First-principles data

Formula & Symmetry & Theory & Colour CIELAB (L*) & Colour CIELAB (a*) & Colour CIELAB (b*) & Colour CIELAB (C*) \\
\hline
Ba2Pd6BP & R-3m & r²SCAN & 74 & 5 & 5 & 7 \\
monoclinic ZrNb$_2$Co & #11 & r²SCAN & 83 & 1 & 5 & 5 \\
orthorhombic FeB$_4$ & #71 & r²SCAN & 66 & 5 & -5 & 7 \\
monoclinic La$_2$Pt$_5$Ge & #8 & r²SCAN & 77 & 1 & 4 & 4 \\
cubic WCrFeAl & #216 & r²SCAN & 80 & 0.00 & -1 & 1 \\
cubic TiPtCuGa & #216 & r²SCAN & 74 & 3 & 2 & 4 \\
monoclinic CaAu$_6$In$_2$ & #12 & r²SCAN & 87 & 0.00 & 3 & 3 \\
tetragonal Ba$_2$Au$_4$Ge$_3$As & #115 & r²SCAN & 74 & 2 & 0.00 & 2 \\
trigonal Ce$_2$N$_2$H & #164 & r²SCAN & 64 & 0.00 & -2 & 2 \\
orthorhombic PtZnSn & #62 & r²SCAN & 85 & 1 & 22 & 22 \\
La3Ir2Zn3 & Cmcm & r²SCAN & 78 & 0.00 & 1 & 1 \\
tetragonal Ti$_2$Mn$_2$Ir$_2$GaGe & #115 & r²SCAN & 75 & -1 & 2 & 2 \\